Calculated properties

the gas-phase dissociation GaBr2I → GaBrI + Br by ωB97M-V//ωB97X-D3(BJ) (remark: not checked against measurements) → 0 K bond dissociation energy 3.36 eV
gas-phase dissociation Ru(CNMe) → Ru + CNMe, CNMe: methyl isocyanide by B2GP-PLYP-D3(BJ)//ωB97X-D3(BJ) (remark: not checked against measurements; an atom's spin-orbit lowering may be too small) → 0 K bond dissociation energy 1.99 eV
the gas-phase dissociation MoO2(acac)2 → MoO2(acac) + acac, acac: acetylacetonato by PBE0-D3(BJ)//ωB97X-D3(BJ) (remark: not checked against measurements) → 0 K bond dissociation energy 3.06 eV
vapor-phase elimination of atomic H from MoH₂ to give MoH by r2SCAN-D4//ωB97X-D3(BJ) (remark: not checked against measurements) → 0 K bond dissociation energy 2.37 eV